RhPCl2 (No. 156), ultrathin sheet, layer count 2
functional: rVV10
calculated direct band gap: 1.403 eV

GaAl2AsSb2 (No. 119), (100) slab, 6.4 Å thick film
functional: HSE
calculated direct band gap: 1.001 eV

HfZrSn2S8, (100)-cut slab, around 12 Å in thickness
functional: HISS
calculated direct band gap: 1.758 eV

HgZnSeTe (Pmn21), (110) surface, 7.7 Å film
functional: WC
calculated direct band gap: 1.309 eV

BeTl2GeTe4 (No. 121), (001) slab, 6.5 Å thick film
functional: HSEsol
calculated direct band gap: 0.864 eV

Zn2SeTe (No. 122), (110) slab, 14.5 Å thick film
functional: N12-SX
calculated direct band gap: 2.555 eV
observed: bulk ZnSe0.5Te0.5 (alloy, F-43m): band gap 2.12 eV

YScN2 (I41/amd), (110) surface, 16.6 Å film
functional: HSEsol
calculated direct band gap: 1.536 eV

CuSbS (No. 62), (010) slab, 5.9 Å thick film
functional: HISS
calculated direct band gap: 1.580 eV

tetragonal AgTaO3, (100) slab, 5.5 Å thick film
functional: r²SCAN
calculated direct band gap: 2.903 eV

MgHgS2, (010)-cut slab, thickness: approx. 9 Å, indexing: ordered cell
functional: HSE
calculated direct band gap: 2.308 eV

NaCl-type BaPo, (110) slab, 5.0 Å thick film
functional: r2SCAN+D4+SOC
calculated direct band gap: 2.058 eV

RhAsTe (No. 198)
functional: HSEsol
calculated direct band gap: 1.327 eV

BaCaZnAs2 (No. 36)
functional: HSE
calculated direct band gap: 1.313 eV

SrGaN (No. 129), (100) slab, 3.8 Å thick film
functional: HSE
calculated direct band gap: 1.354 eV

KBa2BiO5 (Immm)
functional: HSE
calculated direct band gap: 3.114 eV

stannite Cu2CdSiTe4, (100) slab, 12.2 Å thick film
functional: r²SCAN
calculated direct band gap: 0.842 eV

FeGaAl (I4mm)
functional: r²SCAN
calculated direct band gap: 0.667 eV

Cu2InAlS2Se2 (No. 5), (100) slab, 5.5 Å thick film
functional: HSE
calculated direct band gap: 2.424 eV

Sr2SbBr (R-3m)
functional: HSE
calculated direct band gap: 1.649 eV

Sr2HfPbO6 (No. 14), (010) slab, 11.8 Å thick film
functional: HSE
calculated direct band gap: 3.393 eV

Tl2Cu2GeTe4 (No. 42), (110) slab, 4.1 Å thick film
functional: HSE
calculated direct band gap: 1.257 eV

B2NP (No. 115), (100) slab, 13.0 Å thick film
functional: HSE
calculated direct band gap: 1.766 eV

MgAc2O4 (I4/mmm), (100) surface, 3.9 Å film
functional: r2SCAN+D4
calculated direct band gap: 3.050 eV

Y2GeCl2 (P-3m1), sheet, 1 layer
functional: HSE06+D3
calculated direct band gap: 1.097 eV